Compound & Symmetry & Functional & Result \\
\hline
Zr2Fe3Si & P63/mmc & r2SCAN & mean phonon frequency (Zr) 167 cm-1; mean phonon frequency (Fe) 222 cm-1; mean phonon frequency (Si) 297 cm-1 \\
Er3 La1 S6 & No. 11 & r2SCAN & mean phonon frequency (La) 112 cm-1; mean phonon frequency (Er) 105 cm-1; mean phonon frequency (S) 234 cm-1 \\
F2 O1 Sn2 & No. 12 & r2SCAN+rVV10 & mean phonon frequency (Sn) 127 cm-1; mean phonon frequency (O) 410 cm-1; mean phonon frequency (F) 204 cm-1 \\
CrP & Pnma & r2SCAN & mean phonon frequency 270 cm-1; Debye temperature of the mean phonon frequency 517 K; widest phonon gap 0 cm-1; zero point energy 50.1 meV/atom; isochoric specific heat at 298 K 0.518 J/(g K) \\
In7GaP8 & F-43m & r2SCAN+rVV10 & mean phonon frequency (In) 123 cm-1; mean phonon frequency (Ga) 162 cm-1; mean phonon frequency (P) 296 cm-1 \\
Ga1 O6 Tb3 & No. 36 & r2SCAN & mean phonon frequency (Tb) 145 cm-1; mean phonon frequency (Ga) 252 cm-1; mean phonon frequency (O) 427 cm-1 \\
La6 O12 Rh1 & No. 148 & r2SCAN & mean phonon frequency (La) 135 cm-1; mean phonon frequency (Rh) 246 cm-1; mean phonon frequency (O) 351 cm-1 \\
Ga2 S2 Se2 Zn1 & No. 5 & r2SCAN & mean phonon frequency (Zn) 144 cm-1; mean phonon frequency (Ga) 181 cm-1; mean phonon frequency (Se) 159 cm-1; mean phonon frequency (S) 262 cm-1 \\
Ba1 Ge1 Mg3 N4 & No. 8 & r2SCAN & mean phonon frequency (Ba) 103 cm-1; mean phonon frequency (Mg) 332 cm-1; mean phonon frequency (Ge) 246 cm-1; mean phonon frequency (N) 475 cm-1 \\
Al1 P3 Sr3 & No. 62 & r2SCAN+rVV10 & mean phonon frequency (Sr) 117 cm-1; mean phonon frequency (Al) 272 cm-1; mean phonon frequency (P) 233 cm-1 \\
double perovskite Sr$_{2}$CoNbO$_{6}$ & No. 225 & r2SCAN+U & mean phonon frequency (Sr) 132 cm-1; mean phonon frequency (Co) 336 cm-1; mean phonon frequency (Nb) 271 cm-1; mean phonon frequency (O) 433 cm-1 \\
Fe1 Na4 O3 & No. 9 & r2SCAN+U & mean phonon frequency (Na) 203 cm-1; mean phonon frequency (Fe) 216 cm-1; mean phonon frequency (O) 356 cm-1 \\
Ag2 Mn1 S4 Sn1 & No. 31 & r2SCAN & mean phonon frequency (Ag) 67 cm-1; mean phonon frequency (Mn) 156 cm-1; mean phonon frequency (Sn) 141 cm-1; mean phonon frequency (S) 241 cm-1 \\
lithium strontium orthosilicate (Li$_{2}$SrSiO$_{4}$) & No. 152 & r2SCAN & mean phonon frequency (Li) 439 cm-1; mean phonon frequency (Sr) 144 cm-1; mean phonon frequency (Si) 585 cm-1; mean phonon frequency (O) 464 cm-1 \\
Cs3 Mn1 O3 & No. 2 & r2SCAN+U & mean phonon frequency (Cs) 70 cm-1; mean phonon frequency (Mn) 257 cm-1; mean phonon frequency (O) 317 cm-1 \\
Bi2SbSe3 & P-3m1 & r2SCAN+rVV10 & mean phonon frequency (Bi) 72 cm-1; mean phonon frequency (Sb) 108 cm-1; mean phonon frequency (Se) 120 cm-1 \\
Mo2C & P-3m1 & r2SCAN & mean phonon frequency (Mo) 196 cm-1; mean phonon frequency (C) 587 cm-1 \\
HoNiC2 & Amm2 & r2SCAN & mean phonon frequency (Ho) 118 cm-1; mean phonon frequency (Ni) 237 cm-1; mean phonon frequency (C) 603 cm-1 \\
As2 Ba3 O1 & No. 55 & r2SCAN+rVV10 & mean phonon frequency (Ba) 88 cm-1; mean phonon frequency (As) 122 cm-1; mean phonon frequency (O) 264 cm-1 \\
Ag1 Cl2 F4 Ir1 & No. 12 & r2SCAN & mean phonon frequency 236 cm-1; Debye temperature of the mean phonon frequency 453 K; widest phonon gap 150 cm-1; zero point energy 43.9 meV/atom; isochoric specific heat at 298 K 0.388 J/(g K) \\
SrCuScS3 & Cmcm & r2SCAN & mean phonon frequency (Sr) 106 cm-1; mean phonon frequency (Cu) 130 cm-1; mean phonon frequency (Sc) 199 cm-1; mean phonon frequency (S) 240 cm-1 \\
Cu3 P1 S1 Se3 & No. 8 & r2SCAN & mean phonon frequency (Cu) 120 cm-1; mean phonon frequency (P) 323 cm-1; mean phonon frequency (Se) 156 cm-1; mean phonon frequency (S) 268 cm-1 \\
Cu2 Hg1 In2 S5 & No. 8 & r2SCAN & mean phonon frequency (Cu) 108 cm-1; mean phonon frequency (Hg) 56 cm-1; mean phonon frequency (In) 122 cm-1; mean phonon frequency (S) 255 cm-1 \\
Cr3 N1 Sn1 & No. 115 & r2SCAN & mean phonon frequency (Cr) 188 cm-1; mean phonon frequency (Sn) 123 cm-1; mean phonon frequency (N) 489 cm-1 \\